DFT results

DD-PBE0 on HSE06 geometries run on monoclinic hafnium dioxide, strontium at the hafnium position paired with tin at the hafnium position (Sr(Hf)–Sn(Hf)), charge -1, spin 1/2, about C1 symmetry, nucleus: Hf with 7 O at 1.98 to 2.33 Å, 2.19 Å from the atom with the most spin (remark: this charge is never the stable one; the isotropic part lacks core polarization) finished: ¹⁷⁷Hf Fermi contact hyperfine interaction = -22.0 MHz, axial part (A∥ − A_iso)/2 of the ¹⁷⁷Hf hyperfine tensor = -0.81 MHz